DFT results

r2SCAN meta-GGA run on HgAsO3 (P-31m) finished: hole mass in the heaviest direction = 1.92 mₑ, holes' distance to the next band at their edge = 0.94 eV, electrons' least distance to the next band, among the states near their edge = 3.65 eV, holes' least distance to the next band, among the states near their edge = 0.75 eV, distance from the electrons' edge to the other spin's = 0.00 eV, distance from the holes' edge to the other spin's = 0.00 eV
BEEF-vdW run on CaMg2Cu2 (#139) finished: magnetic moment = 0.00 μB per atom
r2SCAN meta-GGA run on PtInAl (#166) finished: volume = 19.5 Å³ per atom
DFT (PBEsol) run on CaMoB4 (P6/mmm) finished: formation energy = -0.41 eV per atom